Calculated properties

Compound	Space group	Case	Functional	Remark	Result
a-InGaZnO₄ at a low density of 4.75 g/cm³	-	Ga atom (bonded to 4 O; 2.32 Å from the defect) at interstitial H (charge -1; as a hydroxyl; nearest metals Zn at 2.3 Å, Ga at 2.3 Å, In at 2.6 Å, In at 2.8 Å and In at 2.8 Å)	LAK on r2SCAN geometries	such values missed their lab check; a learned potential made the glass; it may ionize in a larger cell; metals trap two of the electrons, and in HSE06 such forms are almost never as stable as charge +1; includes a lasting rearrangement of the glass	C_Q(⁷¹Ga) 12.6 MHz
dissociative electron attachment to gas-phase ZnH(OH) producing ZnH⁻ and OH	-	-	r2SCAN-D4//ωB97X-D3(BJ)	not checked against measurements	thermochemical threshold at 0 K 3.50 eV
cubic columbium (Nb)	No. 229	substitutional Si on the Nb site at the maximum of the generalized stacking fault energy (GSFE) curve for 1/2[11̄1] slip on the (110) plane	RPBE on r2SCAN geometries	not checked against measurements	E_seg at the site nearest the fault plane, negative for binding -0.200 eV
elemental silicon (Si)	-	Zn_Si–Ga_Si pair, in its lowest form at each charge	HSE06	-	lowest principal value of the force dipole tensor at defect charge q = 0 (positive when it dilates the crystal) -0.9 eV; median of the three elastic dipole tensor eigenvalues for the defect with charge 0 (positive when the crystal tends to expand) 5.4 eV; maximum eigenvalue of the elastic dipole tensor Pij for q = 0 (positive = expansive) 11.9 eV
Cp adsorbed on Ni/Si-terminated NiSi(111)	-	-	r2SCAN+rVV10//rev-vdW-DF2	the same calculation in rev-vdW-DF2 missed its lab check	energy of formation from CH₄(g) and H₂(g) 4.75 eV
aqueous half-reaction [Pt(OH)2(H2O)4]²⁺ + 2 e⁻ ⇌ [Pt(OH)2(H2O)2] + 2 H2O	-	-	LC-ωPBE-D3(BJ)/SMD//B3LYP-D4 with no outer waters and a literature proton hydration energy	the same calculation in ωB97M-V/SMD missed its lab check; the method's mean absolute error on like measurements is 0.44 V	standard redox potential (vs. SHE) 1.13 V
the reaction (Cp)* → CHCHCHCHCH* on W(110)	-	-	harmonic transition-state theory on rev-vdW-DF2	this method missed its lab check on barriers	log10(kf/s⁻¹) at 200 °C 8.3; log10(kf/s⁻¹) at 300 °C 9.1; log10(kf/s⁻¹) at 400 °C 9.6; log10(k_rev/s⁻¹) at 300 °C 2.0
CH₃CH(CH)NC(CH₃)NCH(CH₂)CH₃* + O* -> CH₃CH(CH)NC(CH₃)NCH(CH)CH₃* + OH* on Co (0001)	-	-	rev-vdW-DF2	not checked against measurements	ΔE_rxn (species adsorbed separately) 0.11 eV
monoclinic hafnium dioxide	No. 14	Hᵢ–Ba_Hf pair, charge -1, C1 symmetry, local vibrational mode: the highest of 2, mainly a stretch of O-H	RPBE at r2SCAN's lattice	-	harmonic vibrational frequency 3488 cm⁻¹
wurtzite-structure GaN with 16.7% of its cation sites occupied by In	-	stress-free, one quasi-random Ga40In8N48 cell, single domain	LDA	not checked against measurements	elastic tensor component C11 334 GPa; elastic tensor component C12 134 GPa; elastic tensor component C13 102 GPa; elastic tensor component C33 369 GPa; elastic tensor component C44 86 GPa
the gas-phase ion-pair formation e⁻ + Mo(NtBu)2Br → Mo(NtBu)2⁺ + Br⁻ + e⁻	-	-	PBE0-D3(BJ)//ωB97X-D3(BJ)	not checked against measurements	thermochemical threshold at 0 K 7.05 eV
polar orthorhombic (Pca21) ZrO2 with Sc on 12.5% of the cation sites and Nb on 12.5% of the cation sites	-	stress-free, one quasi-random Zr24Sc4Nb4O64 cell, lowest unconstrained path found for polarization reversal in 32 formula units	HSE06 on r2SCAN+rVV10 geometries	not checked against measurements	ferroelectric switching energy barrier 30.1 meV per formula unit
gaseous Mo(NCMe)⁻	-	sextet, anion of: (acetonitrile)molybdenum	ωB97M-V//ωB97X-D3(BJ)	the quartet is spin-contaminated, so the true gap may differ much; a ground state's spin is unsure	electronic energy difference E(quartet) − E(sextet) -0.04 eV
the aqueous cleavage of the Si-N bond of Si(NH2)(OH)2-NHSiH3 (a cluster model of silicon nitride) by acid hydrolysis with H3O⁺	-	3 further explicit waters, etchant at 1 mol/L, associative path	PBE0-D3(BJ)/SMD//B3LYP-D4	this method missed its lab check; ωB97M-V's Si-N barriers are far below those from measured etch rates	Gibbs free energy barrier at 25 °C (largest rise from the reactants or any preceding minimum) 25.7 kJ/mol; log10 k (Eyring, per bond, k in s⁻¹, 25 °C, 1 M etchant) 8.3
monoclinic Hf₀.₂₅Zr₀.₇₅O₂, space group P21/c, doped with strontium (3.12% of cation sites) and containing 1.56% compensating oxygen vacancies	-	stress-free, one quasi-random Zr24Hf7SrO63 cell	r2SCAN+rVV10	not checked against measurements	calculated band-gap energy (counting any defect levels) 4.10 eV
zinc-blende SiC (3C, F-43m) with 3.12% N substitution on the C sublattice (1.5×10²¹ dopants/cm³)	-	periodic array of neutral dopants, at the undoped r2SCAN lattice, no spin-orbit coupling	r²SCAN	not checked against measurements	dopant scattering strength for electrons 0.00 eV from the band edge at scattering vector 1.44 Å⁻¹, as rms matrix element times cell volume 37 eV Å³